Computed values

At the rev-vdW-DF2 level, W(CH3C(CH2)(CH3)N)((CH3)3CN) adsorbed on W(110) (remark: a ligand is bound by another atom than usual) shows a shortest W-W bond length at the adsorbate/surface interface of 2.47 Å, a nearest-neighbour C_ads–W_surf distance of 2.29 Å, a nearest-neighbour H_ads–W_surf distance of 2.06 Å, a nearest-neighbour N_ads–W_surf distance of 2.07 Å, a d(C–H) in the adsorbate of 1.15 Å and a maximum C-C bond length within the adsorbate of 1.55 Å.